Calculations on the reaction O-H* + Hf(NMe2)4 → O-Hf(NMe2)3* + HNMe2 (Hf(NMe2)4 = tetrakis(dimethylamido)hafnium) at a full inhibitor layer of phenylphosphonic acid (bound by PhPO3H2 + OH* → PC6H5O3* + H* + H2O; 3.3 per nm²), less one molecule per cell, on amorphous HfO<sub>2</sub> surface bearing 6.7 OH groups per nm² (lateral cell area 1.19 nm², under 10 Pa of gas) with transition-state theory on HSE06-D3(BJ)//r2SCAN+rVV10 (remark: not checked against measurements; one patch of a glass that a learned potential made; with estimated vibrations) yield a log10 of the net rate per site in s⁻¹ at 150 °C, ignoring competing reactions of -0.5, a log10 of the net rate per site in s⁻¹ at 250 °C, ignoring competing reactions of -1.5 and a log10 of the net rate per site in s⁻¹ at 350 °C, ignoring competing reactions of -2.1.